Computed values

With CHGNet 0.3.0 (machine-learned potential), we obtain for H8Co3P2O12 in P21/c a minimum optical phonon frequency ω_min at the Γ point (imaginary modes negative) of 40.06 cm⁻¹.
Calculations on InAl2Ga2N3As2 in Cm with SevenNet-l3i5 (machine-learned potential) yield a minimum optical phonon frequency ω_min at the Γ point (imaginary modes negative) of 67.30 cm⁻¹.
Calculations on XeF₄ in I4/m with rVV10 yield a minimum optical phonon frequency ω_min at the Γ point (imaginary modes negative) of 133.1 cm⁻¹.
Calculations on MgAs₂O₆ in P3̄1m with MACE-MPA-0 (machine-learned potential) yield a minimum optical phonon frequency ω_min at the Γ point (imaginary modes negative) of 187.6 cm⁻¹.
Calculations on yttrium silver oxide (YAg₇O₁₂) in Im3̄ with SevenNet-l3i5 (machine-learned potential) yield a minimum optical phonon frequency ω_min at the Γ point (imaginary modes negative) of -99.85 cm⁻¹.
Calculations on the Fe-Pt-Al compound FePtAl₂ in P4/mmm with SevenNet-0 (machine-learned potential) yield a minimum optical phonon frequency ω_min at the Γ point (imaginary modes negative) of 104.7 cm⁻¹.
Calculations on potarite (PdHg) with PBEsol yield a minimum optical phonon frequency ω_min at the Γ point (imaginary modes negative) of 125.7 cm⁻¹.
With rVV10, we obtain for C₅H₁₀N₂O₆ in P2₁ a minimum optical phonon frequency ω_min at the Γ point (imaginary modes negative) of 61.77 cm⁻¹.